{"compound": "Ta4CoSi (tantalum cobalt silicide)", "space_group": "I422, no. 97", "method": "PBEsol+DMFT", "maximum PM-phase persistent d-shell moment [μB]": 0.136, "largest equal-time local magnetic moment of any d shell [μB]": 1.468, "quasi-particle mass in units of the bare band mass": 1.067}
{"compound": "BaPbHgO2Br2", "space_group": "Cm, no. 8", "system": "Cu_Hg defect, sublattice concentration 1/4", "method": "HSE06", "remark": "doubtful", "theoretical widest band gap in the vicinity of the Fermi level [eV]": 2.131}
{"compound": "intermetallic Zr3Co2In3", "space_group": "P31m, no. 157", "system": "In_Co^{×} defect, supercell size: 24 atoms, reference: pure elements", "method": "PET-OMat-S (machine-learned potential)", "formation energy [eV]": 0.94}
{"compound": "SrAl2H2 (strontium aluminum hydride)", "space_group": "P-3m1, no. 164", "method": "LDA", "density of electronic states g(E) within roughly 0.2 eV on either side of the Fermi level [states/eV per atom]": 0.057}
{"compound": "Nb8As3P5", "space_group": "Pmm2", "method": "r2SCAN", "lattice parameter along the a axis [angstrom]": 3.376, "b-axis length [angstrom]": 3.387, "c lattice constant [angstrom]": 23.19}
{"compound": "VTl2F4 (vanadium thallium fluoride)", "space_group": "I4/mmm, no. 139", "method": "PBEsol", "magnetic moment per atom [μB per atom]": 0.40}
{"compound": "intermetallic Pd9CuIn2", "space_group": "P4/mmm, no. 123", "system": "Cu_Pd^{×} defect (site 2 of 4), cell size N_atoms = 24", "method": "rVV10", "density of electronic states g(E) within roughly 0.4 eV on either side of the Fermi level [states/eV per atom]": 0.785}
{"compound": "intermetallic PdAu2Sn4 (110)", "space_group": "C2/m, no. 12", "system": "11.7 Å slab", "method": "HSE06", "vacuum work function [eV]": 4.32}
{"compound": "YVO4 (yttrium vanadium oxide)", "space_group": "C2/c, no. 15", "system": "Nb_Y defect, sublattice concentration 1/4", "method": "GAM", "remark": "doubtful: it includes the strain energy of another functional's geometry", "substitution energy [eV]": 4.88}
{"compound": "Sr4Ir4Ga2SiGe", "space_group": "I4mm, no. 107", "method": "WC", "remark": "doubtful: it includes the strain energy of another functional's geometry", "enthalpy of formation [eV atom⁻¹]": -0.60}
{"compound": "CuTe2Se2", "space_group": "P-1, no. 2", "system": "H_i^{×} defect, supercell size: 30 atoms, reference: pure elements", "method": "PET-OMAD-S (machine-learned potential)", "formation energy [eV]": 0.26}
{"compound": "LuTeH (11-20)", "space_group": "P-6m2, no. 187", "system": "9.6 Å slab", "method": "r²SCAN+D3(BJ)-ATM+SOC", "E_vac − E_VBM [eV]": 4.93}
{"compound": "intermetallic Ba2Ag2Sn", "space_group": "C2/c, no. 15", "method": "r2SCAN", "lattice parameter along the a axis [angstrom]": 10.93, "b-axis length [angstrom]": 6.349, "c lattice constant [angstrom]": 9.227, "ρ_calc [g cm⁻³]": 6.540, "average nearest-neighbor distance [angstrom]": 3.091, "lattice parameter β (conventional cell) [degrees]": 105.0}
{"compound": "Lu2Zr2O7 (lutetium zirconium oxide)", "space_group": "C2/m, no. 12", "system": "(010) surface, 9.2 Å slab", "method": "HSE06", "electron affinity χ [eV]": 2.07}
{"compound": "La6C2BiSb", "space_group": "Fm-3m, no. 225", "method": "SOGGA", "isotropic aggregate V_S [km/s]": 2.378, "Θ_D (elastic) [K]": 262.8}
{"compound": "NbMo2Se6 (niobium molybdenum selenide)", "space_group": "Cm, no. 8", "system": "sheet, thickness of 2 layers", "method": "rev-vdW-DF2", "vacuum work function [eV]": 5.69}
{"compound": "In2TeS", "system": "sheet", "method": "sX-LDA", "remark": "doubtful", "electron affinity χ [eV]": 4.92}
{"compound": "intermetallic Rh3Co7", "space_group": "P-6m2, no. 187", "system": "Ru_Co defect (site 2 of 4), Ru doping level: 14.3%", "method": "r2SCAN", "lattice parameter along the a axis [angstrom]": 2.612, "c lattice constant [angstrom]": 20.64, "doped-site bond distance d_avg, averaged over the 12 nearest neighbours [angstrom]": 2.598, "volume change per atom [%]": 2.712}
{"compound": "ReSTe", "space_group": "P-1, no. 2", "method": "HSE06+D3", "theoretical smallest direct gap [eV]": 1.461}
{"compound": "Sr6TeS4Se", "space_group": "C2/m, no. 12", "method": "MACE-MPA-0 (machine-learned potential)", "enthalpy of formation [eV atom⁻¹]": -2.04}
{"compound": "IrGa2O6 (iridium gallium oxide)", "system": "(010) film, approximately 10 Å thick, indexed in the ordered unit cell, with Se on the outermost O sites", "method": "PBEsol", "magnetic moment per atom [μB per atom]": 0.01}
{"compound": "CoCuSnBi", "space_group": "P3m1", "system": "neutral Cu vacancy, 36-atom cell, from the pure elements", "method": "r²SCAN+SOC", "remark": "doubtful: it includes the strain energy of another functional's geometry", "formation energy [eV]": 0.33}
{"compound": "HfTiGe (hafnium titanium germanide)", "space_group": "P31m, no. 157", "system": "Mo_Hf defect, sublattice concentration 1/9", "method": "SevenNet-0 (machine-learned potential)", "substitution energy [eV]": 0.81}
{"compound": "Ni5Al", "space_group": "P-62m", "system": "(10-10) surface, 11.2 Å film", "method": "HISS", "remark": "doubtful", "vacuum work function [eV]": 4.18}
{"compound": "Sr8TeSe3H8", "space_group": "C2/m, no. 12", "method": "PBEsol", "remark": "doubtful: it relaxed to a cell whose proportions differ from the given one's by over 8%", "enthalpy of formation [eV atom⁻¹]": -1.11}
{"compound": "Cr3GaTiSe8 (chromium gallium titanium selenide)", "space_group": "R3m, no. 160", "system": "Va_Se^{×} defect (next to 3 Cr), cell size N_atoms = 26", "method": "r²SCAN+rVV10", "net spin magnetisation per cell [μB]": 19.92, "maximum site-projected spin moment [μB]": 3.387}
{"compound": "Al3B3As4Sb2", "space_group": "P3m1, no. 156", "system": "Si_As defect (site 2 of 4), sublattice concentration 1/12", "method": "PBEsol", "substitution energy [eV]": 0.00}
{"compound": "InAl3Sb4 (indium aluminum antimonide)", "space_group": "I-42m, no. 121", "system": "Va_Al^{×} defect (site 1 of 2), supercell size: 32 atoms, reference: pure elements", "method": "r2SCAN", "formation energy [eV]": 2.93}
{"compound": "Mn2Pt6Ni", "space_group": "Fmmm", "system": "(001) surface, 5.8 Å film", "method": "PBEsol", "remark": "not the ground state", "magnetic moment per atom [μB per atom]": 0.93}
{"compound": "Zr2GaSe3S", "space_group": "C2/m, no. 12", "method": "BLYP", "density of electronic states g(E) within roughly 0.4 eV on either side of the Fermi level [states/eV per atom]": 0.348}
{"compound": "Sr2PtNSb", "space_group": "P4/mmm, no. 123", "system": "Ca_Sr defect, sublattice concentration 1/12", "method": "mBEEF", "remark": "doubtful: it includes the strain energy of another functional's geometry", "substitution energy [eV]": 0.14}
{"compound": "intermetallic CaPt2Zn", "space_group": "C2/m, no. 12", "system": "Va_Zn^{×} defect (site 1 of 2), cell size N_atoms = 36", "method": "r2SCAN", "density of electronic states g(E) within roughly 0.4 eV on either side of the Fermi level [states/eV per atom]": 0.374}